First-principles data

[PBEsol+DMFT] VCrIr₃Fe₃ (space group P-6m2, no. 187): largest lasting moment of a d shell in the paramagnet = 1.006 μB, largest instantaneous moment of a d shell = 2.280 μB, mass enhancement of the quasiparticles = 1.922
[PBEsol+DMFT] CaMnRhP₂ (space group I-4m2, no. 119), uniaxial [100] strain of -0.5%: largest lasting moment of a d shell in the paramagnet = 0.441 μB, largest instantaneous moment of a d shell = 1.971 μB, mass enhancement of the quasiparticles = 1.357
[PBEsol+DMFT] Zr2VTiSi4 (space group Pm): largest lasting moment of a d shell in the paramagnet = 0.394 μB, largest instantaneous moment of a d shell = 1.935 μB, mass enhancement of the quasiparticles = 1.212
[PBEsol+DMFT] tulameenite (FePt₂Cu): largest lasting moment of a d shell in the paramagnet = 2.731 μB, largest instantaneous moment of a d shell = 2.920 μB